RPBE on r2SCAN geometries predicts that a vanadium-for-Si substitution in RuSi (Pm$\bar{3}$m) has a magnetic moment of V of 0 μB.